Computed values

Q: What does HSE06 on r²SCAN geometries give for a Zn atom (bonded to 4 O at 1.90 to 2.00 Å) in melt-quenched amorphous InGaZnO4 (quench rate 270 K/ps) (defect-free, quenched sample 1) (remark: such values missed their lab check; a learned potential made the glass)?
A: The zinc-67 quadrupolar coupling C_Q is -22.5 MHz.